DFT results

In vacancy near the interface of pseudomorphic In0.5Ga0.5As on InP(001), 6.7 Å from interface 1 on the InP side, site with 4 P neighbors by HSE06 (remark: one site in one model; a metastable level; this method missed its lab check) -> vertical level above valence band of In0.5Ga0.5As (charge -2 to -3) 0.88 eV, relaxation energy after the vertical transition (charge -2 to -3) 0.40 eV, vertical level above valence band of In0.5Ga0.5As (charge -3 to -2) 0.25 eV, relaxation energy after the vertical transition (charge -3 to -2) 0.22 eV, mass-weighted displacement ΔQ between the charge states (-2/-3) 4.7 amu^½ Å